crystal  symmetry  method  result  experiment
Be$_{2}$ISb  P3m1, no. 156  PET-OMat-S+D3(BJ) (machine-learned potential)  elastic stiffness coefficient c$_{44}$ 14.52 GPa; VRH Poisson's ratio 0.229  -
rock-salt CdTe  -  LDA  elastic stiffness coefficient c$_{44}$ 17.71 GPa; VRH Poisson's ratio 0.329; longitudinal sound velocity v$_{l}$ (polycrystalline) 3.594 km s⁻¹; aggregate shear-wave velocity V$_{S}$ 1.815 km s⁻¹; Debye temperature from elastic wave velocities 204.7 K  CdTe (F-43m): longitudinal speed of sound = 3.08 km/s; CdTe (zinc blende, F-43m): Debye temperature = 163 K (from elastic constants); CdTe (zincblende, F-43m): Poisson's ratio = 0.41, transverse speed of sound = 1.7 km/s (300 K)
Ba$_{2}$FeNbO$_{6}$  P4/mmm, no. 123  CHGNet 0.3.0 (machine-learned potential)  elastic stiffness coefficient c$_{44}$ 57.85 GPa; VRH Poisson's ratio 0.293; longitudinal sound velocity v$_{l}$ (polycrystalline) 5.880 km s⁻¹; aggregate shear-wave velocity V$_{S}$ 3.183 km s⁻¹; Debye temperature from elastic wave velocities 438.6 K  -
Pd4Al3Pb  R3  PET-MAD-S 1.6 (machine-learned potential)  elastic stiffness coefficient c$_{44}$ 41.18 GPa; VRH Poisson's ratio 0.337; longitudinal sound velocity v$_{l}$ (polycrystalline) 4.511 km s⁻¹; aggregate shear-wave velocity V$_{S}$ 2.238 km s⁻¹; Debye temperature from elastic wave velocities 297.0 K  -